Task: estimate the MACE-MPA-0+D3(BJ) (machine-learned potential) result for CaZn7O8 (P3m1).
Answer: elastic constant C44 28.96 GPa, Poisson's ratio (Hill average) 0.386, longitudinal speed of sound in a polycrystal 5.694 km/s, transverse speed of sound in a polycrystal 2.458 km/s and elastic Debye temperature 354.2 K

Q: What does DFT-HSE06 give for Sr2TaNO3 (Immm) (+3% (001) biaxial strain)?
A: The lattice constant a is 4.124 Å, the lattice constant b is 4.175 Å, the lattice constant c is 12.43 Å, the density is 6.491 g/cm³, the mean distance to the nearest neighbour is 2.146 Å and the shortest distance from N to its first shell of neighbours is 2.087 Å.